Relaxed structures from a DFT study of P on C's site at the Si core of the 30° Shockley partial in SiC (F-43m)

They can include metastable forms and reference structures, such as a clean host or a free molecule. Learned potentials proposed many of the starting structures, and made any amorphous part.

The defect in the dipole's cell (C287PSi288, charge +1), relaxed in r2SCAN:
576
Lattice="16.4965 -15.1155 0.7512 15.6266 15.1155 -0.6638 0 0 12.3218" pbc="T T T"
C 9.599 7.229 -0.273
Si 20.351 5.345 -0.167
C 20.335 7.226 -0.172
Si 11.383 7.863 -0.19
Si 22.107 7.862 -0.228
C 11.417 9.752 -0.169
C 16.857 2.183 -0.055
Si 13.249 2.779 -0.091
Si 18.623 2.82 -0.08
C 13.191 4.664 -0.142
C 18.578 4.71 -0.124
Si 15.007 5.075 -0.118
P 14.986 7.222 -0.134
Si 17.012 7.937 -0.13
C 16.804 9.782 -0.104
Si 13.203 10.386 -0.108
Si 18.583 10.399 -0.123
C 18.58 12.268 -0.071
Si 11.661 0.283 0.041
C 13.266 12.269 -0.039
Si 15.066 12.906 -0.018
C 9.969 -0.371 0.116
Si 9.988 -2.258 0.23
Si 20.632 -2.19 0.178
C 22.517 -5.333 0.317
C 24.32 -2.759 0.333
Si 8.259 -4.815 0.366
Si 24.309 -4.679 0.387
C 8.274 -2.995 0.361
C 6.469 -5.39 0.453
Si 4.717 -2.221 0.548
Si 26.145 -2.169 0.652
C 4.737 -0.33 0.659
Si 3.049 0.323 0.744
C 31.683 -0.318 0.844
Si 29.928 0.324 0.896
C 3.236 2.212 0.914
C 26.303 -0.283 0.954
Si 5.056 2.822 0.974
Si 26.524 2.897 1.137
C 5.096 4.714 1.058
C 26.546 4.767 1.169
Si 6.898 5.319 1.189
Si 8.695 7.875 1.242
C 7.367 -0.502 1.26
C 8.781 2.143 1.318
C 24.752 2.349 1.257
C 10.519 4.699 1.329
Si 23 5.388 1.287
C 22.991 7.256 1.297
Si 10.558 2.802 1.386
Si 21.275 2.843 1.402
C 21.239 4.728 1.366
Si 12.303 5.322 1.392
Si 17.695 5.327 1.418
C 12.256 7.225 1.389
C 17.706 7.222 1.433
Si 19.48 7.854 1.397
C 19.442 9.735 1.401
C 23.088 -0.309 1.49
C 14.18 2.182 1.474
C 19.518 2.202 1.466
Si 15.964 2.779 1.492
C 15.921 4.663 1.454
C 14.088 9.789 1.458
Si 15.899 10.385 1.458
C 15.933 12.266 1.51
Si 17.724 12.904 1.499
C 12.523 -0.331 1.62
C 17.847 -0.325 1.584
Si 9 0.266 1.572
Si 14.279 0.294 1.585
Si 19.602 0.315 1.551
Si 24.727 0.53 1.592
Si 13.966 7.939 1.612
C 14.402 -12.899 1.692
Si 16.185 -12.269 1.672
C 16.231 -10.38 1.731
Si 18.016 -9.754 1.742
Si 16.22 -4.723 1.739
C 16.174 -2.838 1.688
Si 12.609 -2.216 1.707
Si 17.944 -2.21 1.684
Si 12.691 -9.735 1.78
C 12.692 -7.856 1.797
C 18.03 -7.864 1.765
Si 14.466 -7.232 1.766
Si 19.816 -7.239 1.8
C 14.447 -5.349 1.753
C 19.81 -5.348 1.78
Si 10.891 -4.736 1.817
Si 21.595 -4.712 1.828
C 10.855 -2.855 1.781
C 21.556 -2.823 1.763
Si 7.363 -2.302 1.842
Si 23.332 -2.158 1.784
C 23.409 -7.886 1.918
Si 9.143 -7.247 1.897
C 9.128 -5.379 1.91
C 25.216 -5.33 1.964
Si 5.59 -4.758 2.01
C 5.593 -2.889 2.038
Si 27.016 -4.72 2.114
Si 5.798 0.277 2.115
C 27.064 -2.83 2.187
Si 28.878 -2.205 2.263
C 2.189 -0.321 2.278
Si 0.442 0.321 2.327
C 29.029 -0.316 2.414
Si 27.295 0.329 2.503
C 5.987 2.155 2.505
C 27.378 2.228 2.646
Si 25.664 5.387 2.732
Si 7.812 2.743 2.781
Si 23.893 2.948 2.826
C 7.808 4.663 2.767
C 23.879 4.8 2.816
Si 9.596 5.318 2.843
C 9.584 7.227 2.815
C 22.165 2.224 2.941
C 13.218 4.704 2.941
Si 20.353 5.346 2.916
C 20.346 7.228 2.92
Si 11.358 7.859 2.915
Si 22.113 7.869 2.857
C 11.41 9.757 2.919
Si 22.225 0.331 3.041
C 11.481 2.182 2.967
C 16.865 2.179 3.036
Si 13.264 2.809 2.994
Si 18.626 2.823 3.003
C 18.58 4.712 2.959
Si 14.997 5.324 2.971
C 14.987 7.223 2.995
Si 16.778 7.861 2.963
C 16.779 9.743 2.979
Si 13.196 10.411 2.999
Si 18.566 10.372 2.959
C 18.601 12.261 3.008
C 15.193 -0.327 3.129
C 20.487 -0.312 3.119
Si 11.584 0.297 3.134
Si 16.95 0.295 3.115
C 13.252 12.286 3.055
Si 15.056 12.908 3.067
C 17.059 -12.902 3.201
Si 18.855 -12.273 3.213
C 13.512 -2.843 3.246
C 18.855 -2.835 3.249
Si 15.273 -2.213 3.217
C 9.79 -0.344 3.217
Si 13.529 -12.262 3.252
C 13.567 -10.374 3.304
C 18.904 -10.383 3.284
Si 20.698 -9.763 3.338
Si 15.346 -9.748 3.281
C 15.355 -7.861 3.302
Si 17.135 -7.236 3.302
C 11.788 -5.358 3.342
C 17.121 -5.348 3.288
Si 13.554 -4.726 3.294
Si 18.901 -4.722 3.304
Si 9.946 -2.221 3.315
Si 20.629 -2.196 3.264
C 10.036 -7.865 3.411
C 20.718 -7.866 3.354
Si 11.806 -7.235 3.35
Si 22.509 -7.239 3.431
C 22.519 -5.33 3.397
C 24.329 -2.748 3.409
C 6.462 -5.373 3.536
Si 8.225 -4.734 3.454
Si 24.311 -4.675 3.466
C 8.182 -2.817 3.453
Si 4.771 -2.24 3.624
Si 26.175 -2.18 3.73
C 4.947 -0.348 3.715
Si 3.147 0.307 3.808
C 31.654 -0.317 3.93
C 26.42 -0.314 4.046
Si 29.905 0.324 3.988
Si 24.774 0.529 3.956
C 3.259 2.199 3.988
Si 5.071 2.811 4.048
C 5.101 4.708 4.131
Si 26.538 2.905 4.222
C 24.782 2.343 4.343
C 26.552 4.772 4.251
Si 6.899 5.318 4.266
Si 8.688 7.876 4.325
C 8.749 2.126 4.417
C 10.514 4.693 4.411
C 21.239 4.727 4.447
Si 22.999 5.391 4.375
C 12.294 7.224 4.448
C 22.992 7.257 4.379
C 19.516 2.202 4.547
Si 10.549 2.793 4.472
Si 21.272 2.844 4.485
C 15.907 4.706 4.508
Si 12.304 5.328 4.465
Si 17.683 5.336 4.498
C 17.663 7.221 4.489
Si 19.442 7.849 4.463
Si 14.084 7.855 4.517
C 14.1 9.747 4.516
C 19.431 9.728 4.484
Si 15.891 10.376 4.53
C 23.198 -0.273 4.596
Si 14.285 0.303 4.645
Si 19.592 0.315 4.641
C 14.184 2.192 4.551
Si 15.956 2.816 4.555
C 15.934 12.262 4.584
Si 17.723 12.899 4.569
C 12.533 -0.329 4.667
C 17.841 -0.325 4.67
C 14.394 -12.898 4.774
Si 16.179 -12.267 4.753
C 16.228 -10.379 4.812
Si 18.014 -9.751 4.823
C 18.03 -7.862 4.845
Si 14.467 -7.231 4.848
C 14.447 -5.347 4.836
Si 16.22 -4.722 4.821
C 10.857 -2.858 4.836
C 16.173 -2.837 4.772
C 21.573 -2.81 4.842
Si 12.611 -2.215 4.774
Si 17.942 -2.21 4.767
Si 8.928 0.261 4.824
Si 12.695 -9.732 4.861
C 12.694 -7.854 4.88
Si 19.817 -7.236 4.881
C 19.813 -5.344 4.861
Si 10.892 -4.738 4.884
Si 21.6 -4.705 4.909
Si 23.361 -2.139 4.871
C 23.405 -7.886 4.999
Si 9.144 -7.249 4.96
C 9.129 -5.382 4.956
C 25.21 -5.328 5.046
Si 5.579 -4.767 5.102
Si 7.338 -2.296 5.103
Si 27.01 -4.718 5.201
C 5.578 -2.901 5.15
C 27.055 -2.828 5.282
C 2.201 -0.322 5.322
Si 28.869 -2.193 5.356
Si 0.45 0.32 5.384
Si 5.72 0.292 5.368
C 29.003 -0.305 5.52
Si 27.247 0.344 5.604
C 5.955 2.178 5.603
C 7.34 -0.489 5.682
C 27.377 2.234 5.733
C 7.803 4.673 5.848
Si 25.66 5.389 5.812
Si 7.794 2.759 5.871
Si 23.899 2.907 5.894
C 23.884 4.778 5.891
Si 9.597 5.322 5.921
C 9.597 7.231 5.887
Si 22.1 7.86 5.933
C 11.499 2.185 6.045
C 22.163 2.224 6.016
C 13.223 4.71 6.018
C 18.576 4.712 6.037
Si 15.004 5.332 6.039
Si 20.346 5.344 5.994
C 14.99 7.222 6.028
C 20.327 7.224 5.989
Si 11.389 7.859 5.971
Si 16.772 7.852 6.032
C 11.416 9.753 5.992
Si 18.552 10.364 6.038
Si 22.259 0.342 6.103
C 16.857 2.192 6.106
Si 13.271 2.821 6.069
Si 18.622 2.826 6.081
C 16.772 9.737 6.057
Si 13.209 10.384 6.053
C 18.569 12.247 6.09
C 13.263 12.271 6.123
Si 15.065 12.905 6.143
C 15.176 -0.322 6.211
C 20.505 -0.306 6.182
Si 11.668 0.298 6.202
Si 16.939 0.303 6.191
C 17.062 -12.902 6.275
Si 13.527 -12.262 6.337
Si 18.859 -12.274 6.287
C 13.502 -2.837 6.327
C 18.859 -2.835 6.327
Si 15.267 -2.209 6.297
Si 20.633 -2.191 6.339
C 9.975 -0.363 6.276
C 13.568 -10.374 6.385
C 18.905 -10.384 6.358
Si 20.699 -9.767 6.415
Si 15.347 -9.748 6.362
C 15.356 -7.861 6.383
C 20.715 -7.87 6.434
Si 11.803 -7.231 6.431
Si 17.136 -7.235 6.383
C 11.779 -5.35 6.423
C 17.123 -5.348 6.368
Si 13.549 -4.722 6.375
Si 18.903 -4.722 6.384
Si 9.99 -2.253 6.39
C 10.029 -7.852 6.491
Si 22.504 -7.241 6.51
C 22.514 -5.333 6.478
Si 8.257 -4.815 6.527
Si 24.305 -4.677 6.547
C 8.274 -2.994 6.522
C 24.318 -2.758 6.493
C 6.466 -5.391 6.614
Si 4.708 -2.232 6.709
Si 26.142 -2.166 6.812
C 4.735 -0.337 6.819
Si 3.048 0.321 6.905
C 31.682 -0.317 7.005
C 26.301 -0.281 7.115
Si 29.928 0.327 7.057
C 3.236 2.211 7.075
Si 5.056 2.821 7.135
C 5.095 4.713 7.218
Si 26.524 2.898 7.298
C 26.546 4.768 7.33
Si 6.897 5.319 7.349
C 7.368 -0.501 7.42
C 24.752 2.35 7.418
Si 23.001 5.387 7.447
Si 8.689 7.876 7.395
C 8.784 2.145 7.478
Si 10.562 2.807 7.544
C 10.521 4.702 7.488
C 21.24 4.726 7.524
Si 12.307 5.333 7.537
C 12.295 7.228 7.519
C 22.992 7.255 7.453
Si 14.084 7.858 7.532
Si 19.442 7.851 7.537
C 14.182 2.193 7.633
C 19.52 2.201 7.624
Si 15.954 2.816 7.631
Si 21.276 2.842 7.561
C 15.906 4.706 7.586
Si 17.682 5.336 7.575
C 17.663 7.222 7.566
C 14.1 9.749 7.588
C 19.433 9.731 7.559
Si 15.891 10.376 7.604
C 17.849 -0.327 7.74
C 23.088 -0.309 7.652
Si 9.001 0.268 7.732
Si 14.281 0.304 7.743
Si 19.603 0.315 7.71
C 15.932 12.263 7.67
Si 17.721 12.898 7.657
Si 16.185 -12.268 7.833
C 16.175 -2.837 7.848
Si 17.945 -2.211 7.843
C 12.525 -0.326 7.78
Si 24.726 0.531 7.753
C 14.402 -12.897 7.853
C 16.231 -10.38 7.892
Si 18.016 -9.754 7.904
Si 12.692 -9.735 7.941
C 18.03 -7.865 7.926
Si 14.466 -7.232 7.927
C 14.447 -5.348 7.914
C 19.809 -5.348 7.942
Si 16.221 -4.723 7.899
C 10.856 -2.853 7.942
C 21.556 -2.823 7.924
Si 12.611 -2.213 7.867
Si 23.331 -2.157 7.946
C 12.693 -7.855 7.958
Si 19.816 -7.239 7.961
Si 10.891 -4.735 7.977
Si 21.594 -4.712 7.99
Si 7.361 -2.303 8.002
C 23.405 -7.885 8.077
Si 9.144 -7.247 8.056
C 9.128 -5.379 8.07
C 25.212 -5.328 8.123
Si 5.581 -4.762 8.169
C 5.59 -2.891 8.198
Si 27.013 -4.716 8.267
C 27.061 -2.826 8.346
Si 5.797 0.275 8.275
Si 28.875 -2.198 8.417
C 2.189 -0.324 8.438
Si 0.442 0.32 8.487
C 29.027 -0.311 8.573
Si 27.294 0.332 8.664
C 5.987 2.154 8.665
C 27.378 2.229 8.807
Si 7.812 2.743 8.94
C 7.808 4.663 8.926
Si 25.664 5.387 8.893
Si 23.892 2.949 8.987
C 23.879 4.801 8.976
Si 9.596 5.318 8.998
C 9.584 7.228 8.959
Si 11.359 7.861 9.025
Si 22.112 7.869 9.007
C 11.481 2.182 9.128
C 22.165 2.224 9.102
Si 13.264 2.81 9.15
C 13.217 4.704 9.097
C 18.579 4.711 9.113
Si 14.997 5.324 9.109
Si 20.353 5.346 9.07
C 14.987 7.224 9.061
C 20.345 7.228 9.057
Si 16.778 7.861 9.102
C 16.779 9.743 9.135
C 11.41 9.758 9.067
Si 13.197 10.412 9.111
Si 18.566 10.372 9.116
Si 22.224 0.331 9.202
C 16.866 2.177 9.173
Si 18.626 2.822 9.157
C 13.252 12.287 9.199
C 18.601 12.261 9.168
Si 15.056 12.908 9.222
C 15.193 -0.327 9.287
C 20.487 -0.312 9.279
Si 11.584 0.297 9.294
Si 16.95 0.294 9.265
C 17.059 -12.902 9.362
Si 13.529 -12.261 9.413
Si 18.855 -12.273 9.373
C 18.904 -10.383 9.444
Si 15.346 -9.748 9.442
C 17.121 -5.348 9.449
C 13.512 -2.843 9.406
C 18.855 -2.836 9.409
Si 15.273 -2.213 9.376
Si 20.629 -2.196 9.425
C 9.79 -0.344 9.377
C 13.567 -10.374 9.465
Si 20.698 -9.763 9.499
C 15.355 -7.861 9.463
C 20.718 -7.866 9.516
Si 11.806 -7.235 9.511
Si 17.135 -7.236 9.463
C 11.788 -5.358 9.502
Si 13.554 -4.726 9.454
Si 18.901 -4.722 9.465
Si 9.946 -2.221 9.475
C 10.035 -7.865 9.571
Si 22.509 -7.238 9.591
C 22.518 -5.329 9.558
Si 8.224 -4.734 9.613
Si 24.311 -4.675 9.626
C 8.181 -2.817 9.613
C 24.329 -2.748 9.57
C 6.462 -5.373 9.693
Si 4.771 -2.239 9.784
Si 26.174 -2.18 9.89
C 4.947 -0.347 9.875
Si 3.147 0.307 9.967
C 31.654 -0.317 10.09
Si 29.905 0.325 10.147
Si 24.773 0.53 10.118
C 3.26 2.2 10.148
C 26.419 -0.314 10.207
Si 5.071 2.811 10.208
C 5.101 4.709 10.291
Si 26.538 2.905 10.383
C 26.551 4.773 10.412
Si 6.901 5.318 10.426
Si 13.963 7.937 10.437
C 24.782 2.343 10.504
Si 22.998 5.391 10.534
C 22.989 7.258 10.535
Si 8.695 7.875 10.479
C 8.746 2.125 10.576
Si 10.544 2.788 10.63
Si 21.271 2.844 10.645
C 10.511 4.69 10.571
C 15.921 4.664 10.642
C 21.237 4.729 10.605
Si 12.297 5.317 10.611
C 12.248 7.223 10.576
C 17.707 7.221 10.621
Si 19.479 7.852 10.601
C 19.44 9.733 10.642
C 14.089 9.784 10.646
C 14.182 2.182 10.71
C 19.514 2.202 10.706
Si 15.966 2.778 10.694
Si 17.695 5.326 10.655
Si 15.899 10.383 10.676
C 15.935 12.265 10.743
Si 17.726 12.905 10.727
C 12.531 -0.334 10.828
C 17.84 -0.325 10.827
C 23.197 -0.273 10.757
Si 14.284 0.293 10.804
Si 19.591 0.315 10.801
C 14.394 -12.898 10.935
Si 16.179 -12.267 10.914
C 16.172 -2.838 10.932
Si 12.61 -2.22 10.934
Si 17.941 -2.21 10.927
C 16.228 -10.379 10.973
Si 18.014 -9.751 10.984
Si 12.695 -9.732 11.022
C 12.693 -7.854 11.041
C 18.03 -7.861 11.006
Si 14.467 -7.231 11.009
Si 19.818 -7.236 11.042
C 14.447 -5.348 10.997
C 19.814 -5.343 11.022
Si 10.892 -4.74 11.044
Si 16.22 -4.723 10.981
C 10.856 -2.86 10.997
C 21.573 -2.81 11.004
Si 23.361 -2.14 11.033
Si 8.927 0.259 10.984
Si 9.143 -7.249 11.119
C 9.129 -5.383 11.115
Si 21.601 -4.705 11.07
C 23.41 -7.886 11.158
C 25.214 -5.329 11.205
Si 5.586 -4.763 11.26
C 5.58 -2.897 11.311
Si 7.34 -2.295 11.263
Si 27.014 -4.72 11.354
C 27.058 -2.83 11.441
Si 28.871 -2.198 11.51
C 2.201 -0.319 11.482
Si 0.449 0.321 11.544
Si 5.721 0.295 11.528
C 29.005 -0.31 11.679
C 7.339 -0.488 11.844
Si 27.248 0.342 11.765
C 5.955 2.18 11.764
C 27.378 2.233 11.893
Si 7.793 2.758 12.032
C 7.804 4.672 12.009
Si 25.659 5.389 11.973
Si 23.897 2.907 12.055
C 23.882 4.779 12.052
Si 9.597 5.32 12.083
C 11.483 2.165 12.206
C 22.161 2.225 12.177
C 20.504 -0.306 12.343
Si 22.258 0.343 12.265
C 17.062 -12.902 12.436
Si 18.859 -12.274 12.448
C 15.175 -0.327 12.372
Si 16.939 0.295 12.352
Si 13.527 -12.263 12.498
C 13.568 -10.375 12.546
C 18.905 -10.384 12.519
Si 15.346 -9.748 12.523
C 15.356 -7.861 12.544
Si 17.136 -7.235 12.543
C 17.122 -5.348 12.529
Si 13.549 -4.724 12.536
Si 18.902 -4.721 12.545
C 13.501 -2.839 12.488
C 18.858 -2.834 12.488
Si 15.266 -2.213 12.458
Si 20.701 -9.767 12.576
C 20.719 -7.869 12.595
Si 11.801 -7.231 12.592
C 11.778 -5.352 12.584
C 10.026 -7.852 12.652
Si 22.509 -7.241 12.671
